According to DFT (r2SCAN), YbRe3O12 in P63/m has an Yb 5d orbital occupancy per atom of 1.1, a normalized first moment of the occupied Yb 5d projected density of states about the VBM of -3.48 eV, an Yb 4f orbital occupancy per atom of 13, a normalized first moment of the occupied Yb 4f projected density of states about the VBM of -1.27 eV, a Re 5d orbital occupancy per atom of 3.8 and a normalized first moment of the occupied Re 5d projected density of states about the VBM of -4.15 eV.

At the DFT (r2SCAN) level, Zr₂CN in R-3m, #166 shows a Zr 4d orbital occupancy per atom of 2.6, a mean energy of the filled zirconium 4d states measured from the Fermi level of -3.98 eV, a C 2p orbital occupancy per atom of 3.4, a mean energy of the filled carbon 2p states measured from the Fermi level of -3.37 eV, a N 2p orbital occupancy per atom of 4.2 and a mean energy of the filled nitrogen 2p states measured from the Fermi level of -4.78 eV.

At the r²SCAN+rVV10 level, VBa₃BS₇ in Pnma, #62 shows a Ba 5p orbital occupancy per atom of 6.0, a normalized first moment of the occupied Ba 5p projected density of states about the VBM of -12.15 eV, a V 3d orbital occupancy per atom of 3.8, a normalized first moment of the occupied V 3d projected density of states about the VBM of -2.72 eV, a B 2p orbital occupancy per atom of 2.3 and a S 3p orbital occupancy per atom of 4.8.

According to DFT (r2SCAN), Sr₃Si₂B₆O₁₆ in P-1, #2 has a Si 3p orbital occupancy per atom of 0.9, a normalized first moment of the occupied Si 3p projected density of states about the VBM of -4.93 eV, a B 2p orbital occupancy per atom of 1.1, a normalized first moment of the occupied B 2p projected density of states about the VBM of -5.25 eV, an O 2p orbital occupancy per atom of 5.0 and a normalized first moment of the occupied O 2p projected density of states about the VBM of -2.93 eV.

At the r²SCAN+U+rVV10 level, CrO₅P in P-1, #2 shows a Cr 3d orbital occupancy per atom of 3.9, a normalized first moment of the occupied Cr 3d projected density of states about the VBM of -4.03 eV, a P 3p orbital occupancy per atom of 1.0, a normalized first moment of the occupied P 3p projected density of states about the VBM of -5.75 eV, an O 2p orbital occupancy per atom of 4.8 and a normalized first moment of the occupied O 2p projected density of states about the VBM of -3.41 eV.

According to DFT (r2SCAN), Re₂Ba₆ON₆ in R-3, #148 has a Ba 5p orbital occupancy per atom of 5.9, a mean energy of the filled barium 5p states measured from the Fermi level of -14.28 eV, a Re 5d orbital occupancy per atom of 4.8, a mean energy of the filled rhenium 5d states measured from the Fermi level of -4.96 eV, an O 2p orbital occupancy per atom of 5.3 and a mean energy of the filled oxygen 2p states measured from the Fermi level of -4.13 eV.

At the DFT (r2SCAN) level, MoIrSi in Pnma shows a Mo 4d orbital occupancy per atom of 5.3, a mean energy of the filled molybdenum 4d states measured from the Fermi level of -2.75 eV, an Ir 5d orbital occupancy per atom of 8.0, a mean energy of the filled iridium 5d states measured from the Fermi level of -4.03 eV, a Si 3p orbital occupancy per atom of 2.8 and a mean energy of the filled silicon 3p states measured from the Fermi level of -4.88 eV.

At the DFT (r2SCAN) level, TaLa₂LiO₆ in P2₁/c, #14 shows a La 5d orbital occupancy per atom of 1.1, a normalized first moment of the occupied La 5d projected density of states about the VBM of -2.26 eV, a La 4f orbital occupancy per atom of 0.2, a normalized first moment of the occupied La 4f projected density of states about the VBM of -1.28 eV, a Ta 5d orbital occupancy per atom of 2.3 and a normalized first moment of the occupied Ta 5d projected density of states about the VBM of -3.14 eV.

According to DFT (r2SCAN), La4NSeS2 in P2/m has a La 5d orbital occupancy per atom of 1.8, a mean energy of the filled lanthanum 5d states measured from the Fermi level of -2.89 eV, a La 4f orbital occupancy per atom of 0.2, a mean energy of the filled lanthanum 4f states measured from the Fermi level of -2.52 eV, a N 2p orbital occupancy per atom of 4.0 and a mean energy of the filled nitrogen 2p states measured from the Fermi level of -2.78 eV.

At the DFT (r2SCAN) level, FeNiAs in P4/nmm shows a Fe 3d orbital occupancy per atom of 6.7, a mean energy of the filled iron 3d states measured from the Fermi level of -2.96 eV, a Ni 3d orbital occupancy per atom of 8.9, a mean energy of the filled nickel 3d states measured from the Fermi level of -1.92 eV, an As 4s orbital occupancy per atom of 1.7 and a mean energy of the filled arsenic 4s states measured from the Fermi level of -12.00 eV.

At the DFT (r2SCAN) level, K2B4O5(OH)4·H2O in P-1 shows a K 3p orbital occupancy per atom of 6.0, a normalized first moment of the occupied K 3p projected density of states about the VBM of -10.92 eV, a H 1s orbital occupancy per atom of 0.4, a normalized first moment of the occupied H 1s projected density of states about the VBM of -6.11 eV, a B 2p orbital occupancy per atom of 1.1 and a normalized first moment of the occupied B 2p projected density of states about the VBM of -4.75 eV.

At the r²SCAN+U level, PuBe₂TlF₈ in P-1, #2 shows a Tl 6s orbital occupancy per atom of 1.8, a normalized first moment of the occupied Tl 6s projected density of states about the VBM of -3.34 eV, a Tl 6p orbital occupancy per atom of 0.3, a normalized first moment of the occupied Tl 6p projected density of states about the VBM of -4.65 eV, a Pu 6d orbital occupancy per atom of 0.9 and a normalized first moment of the occupied Pu 6d projected density of states about the VBM of -6.24 eV.

At the r²SCAN+rVV10 level, Y4Sb2PTe in P2/m shows an Y 4d orbital occupancy per atom of 2.0, a Sb 5s orbital occupancy per atom of 1.5, a mean energy of the filled antimony 5s states measured from the Fermi level of -9.61 eV, a Sb 5p orbital occupancy per atom of 3.9, a mean energy of the filled antimony 5p states measured from the Fermi level of -2.69 eV and a P 3p orbital occupancy per atom of 4.1.

At the DFT (r2SCAN) level, YNi9In2 in P4/mbm shows an In 5p orbital occupancy per atom of 2.5 and a mean energy of the filled indium 5p states measured from the Fermi level of -3.98 eV.

At the r²SCAN+rVV10 level, C₁₁H₁₄BrKN₄O₂Pt in C2/m, #12 shows an O 2p orbital occupancy per atom of 4.8, a normalized first moment of the occupied O 2p projected density of states about the VBM of -3.09 eV, a N 2p orbital occupancy per atom of 3.0, a normalized first moment of the occupied N 2p projected density of states about the VBM of -6.53 eV, a H 1s orbital occupancy per atom of 0.7 and a normalized first moment of the occupied H 1s projected density of states about the VBM of -6.54 eV.

At the r²SCAN+rVV10 level, ordered Y₃PtTe₁.₅S₀.₅ in C2/m, #12 shows a Te 5p orbital occupancy per atom of 4.6, a mean energy of the filled tellurium 5p states measured from the Fermi level of -3.71 eV, a S 3p orbital occupancy per atom of 4.8 and a mean energy of the filled sulfur 3p states measured from the Fermi level of -4.86 eV.

At the DFT (r2SCAN) level, CoLa₂ in Pnma, #62 shows a La 5d orbital occupancy per atom of 2.4, a mean energy of the filled lanthanum 5d states measured from the Fermi level of -1.59 eV, a La 4f orbital occupancy per atom of 0.2, a mean energy of the filled lanthanum 4f states measured from the Fermi level of -1.42 eV, a Co 3d orbital occupancy per atom of 7.9 and a mean energy of the filled cobalt 3d states measured from the Fermi level of -1.63 eV.

At the DFT (r2SCAN) level, RhScCa₂O₆ in P2₁/c, #14 shows a Sc 3d orbital occupancy per atom of 1.3, a mean energy of the filled scandium 3d states measured from the Fermi level of -3.39 eV, a Rh 4d orbital occupancy per atom of 6.7, a mean energy of the filled rhodium 4d states measured from the Fermi level of -4.41 eV, an O 2p orbital occupancy per atom of 5.0 and a mean energy of the filled oxygen 2p states measured from the Fermi level of -2.93 eV.

At the DFT (r2SCAN) level, SnNi₈Fe₂ in C2/m, #12 shows a Fe 3d orbital occupancy per atom of 6.6, a mean energy of the filled iron 3d states measured from the Fermi level of -3.53 eV, a Ni 3d orbital occupancy per atom of 8.9, a mean energy of the filled nickel 3d states measured from the Fermi level of -2.21 eV, a Sn 5s orbital occupancy per atom of 1.4 and a mean energy of the filled tin 5s states measured from the Fermi level of -8.87 eV.

At the DFT (r2SCAN) level, Al₈V₄Sc in I4/mmm, #139 shows a Sc 3d orbital occupancy per atom of 1.8, a mean energy of the filled scandium 3d states measured from the Fermi level of -1.53 eV, a V 3d orbital occupancy per atom of 4.0, a mean energy of the filled vanadium 3d states measured from the Fermi level of -1.44 eV, an Al 3p orbital occupancy per atom of 2.3 and a mean energy of the filled aluminum 3p states measured from the Fermi level of -3.07 eV.

At the DFT (r2SCAN) level, IrFeY₂Si₂ in P-4m2, #115 shows an Y 4d orbital occupancy per atom of 2.1, a mean energy of the filled yttrium 4d states measured from the Fermi level of -2.24 eV, a Fe 3d orbital occupancy per atom of 7.0, a mean energy of the filled iron 3d states measured from the Fermi level of -1.56 eV, an Ir 5d orbital occupancy per atom of 8.1 and a mean energy of the filled iridium 5d states measured from the Fermi level of -3.67 eV.

According to DFT (r2SCAN), BiCu₄Ba₂Sb₃ in P-4m2, #115 has a Ba 5p orbital occupancy per atom of 6.0, a mean energy of the filled barium 5p states measured from the Fermi level of -13.61 eV, a Cu 3d orbital occupancy per atom of 9.8, a mean energy of the filled copper 3d states measured from the Fermi level of -2.89 eV, a Bi 6s orbital occupancy per atom of 1.9 and a mean energy of the filled bismuth 6s states measured from the Fermi level of -11.09 eV.

According to DFT (r2SCAN), MgB2S4 in P21/c has a B 2p orbital occupancy per atom of 2.3, a S 3p orbital occupancy per atom of 4.6 and a normalized first moment of the occupied S 3p projected density of states about the VBM of -3.00 eV.

According to DFT (r2SCAN), Zn₄AgPdLa₂ in Amm2, #38 has a La 5d orbital occupancy per atom of 2.8, a mean energy of the filled lanthanum 5d states measured from the Fermi level of -2.25 eV, a La 4f orbital occupancy per atom of 0.2, a mean energy of the filled lanthanum 4f states measured from the Fermi level of -1.59 eV, a Pd 4d orbital occupancy per atom of 9.4 and a mean energy of the filled palladium 4d states measured from the Fermi level of -3.22 eV.

According to DFT (r2SCAN), Li₂K₂SiO₄ in P-1, #2 has a K 3p orbital occupancy per atom of 5.9, a normalized first moment of the occupied K 3p projected density of states about the VBM of -12.28 eV, a Si 3p orbital occupancy per atom of 0.9, a normalized first moment of the occupied Si 3p projected density of states about the VBM of -3.37 eV, an O 2p orbital occupancy per atom of 5.3 and a normalized first moment of the occupied O 2p projected density of states about the VBM of -1.83 eV.

At the DFT (r2SCAN) level, Ru₂NiHfB in P4/mmm, #123 shows a B 2p orbital occupancy per atom of 2.5 and a mean energy of the filled boron 2p states measured from the Fermi level of -4.78 eV.

At the r²SCAN+U level, Mn3O5 in P-1 shows a Mn 3d orbital occupancy per atom of 4.9, a mean energy of the filled manganese 3d states measured from the Fermi level of -4.79 eV, an O 2p orbital occupancy per atom of 5.0 and a mean energy of the filled oxygen 2p states measured from the Fermi level of -4.52 eV.

At the DFT (r2SCAN) level, AlMg₃Ba₂Ge₄ in P-4m2, #115 shows a Ge 4p orbital occupancy per atom of 3.8 and a mean energy of the filled germanium 4p states measured from the Fermi level of -2.39 eV.

At the DFT (r2SCAN) level, La2TeO5 in P21/c shows a La 5d orbital occupancy per atom of 1.1, a normalized first moment of the occupied La 5d projected density of states about the VBM of -2.87 eV, a La 4f orbital occupancy per atom of 0.2, a normalized first moment of the occupied La 4f projected density of states about the VBM of -1.96 eV, a Te 5s orbital occupancy per atom of 1.4 and a normalized first moment of the occupied Te 5s projected density of states about the VBM of -8.41 eV.

According to DFT (r2SCAN), GaAuY₄O in Cmcm, #63 has an Y 4d orbital occupancy per atom of 1.9, a mean energy of the filled yttrium 4d states measured from the Fermi level of -2.28 eV, an Au 5d orbital occupancy per atom of 9.5, a mean energy of the filled gold 5d states measured from the Fermi level of -5.12 eV, a Ga 4s orbital occupancy per atom of 1.2 and a mean energy of the filled gallium 4s states measured from the Fermi level of -6.35 eV.

According to DFT (r2SCAN), Ni₂Nb₃ in I4/mmm, #139 has a Nb 4d orbital occupancy per atom of 4.3, a mean energy of the filled niobium 4d states measured from the Fermi level of -2.21 eV, a Ni 3d orbital occupancy per atom of 8.8 and a mean energy of the filled nickel 3d states measured from the Fermi level of -2.09 eV.

At the DFT (r2SCAN) level, Sn₃LaBa in Cmcm, #63 shows a Ba 5p orbital occupancy per atom of 6.0, a mean energy of the filled barium 5p states measured from the Fermi level of -14.21 eV, a La 5d orbital occupancy per atom of 2.1, a mean energy of the filled lanthanum 5d states measured from the Fermi level of -1.88 eV, a La 4f orbital occupancy per atom of 0.1 and a mean energy of the filled lanthanum 4f states measured from the Fermi level of -1.38 eV.